Ru$_4$Hf$_3$Sc (Pmmm) by r²SCAN -> number of 3d electrons per scandium atom in filled states 1.8, band center ε_3d − E$_F$ of occupied Sc states -2.07 eV, number of 5d electrons per hafnium atom in filled states 2.9, band center ε_5d − E$_F$ of occupied Hf states -2.64 eV, number of 4d electrons per ruthenium atom in filled states 7.4, band center ε_4d − E$_F$ of occupied Ru states -2.32 eV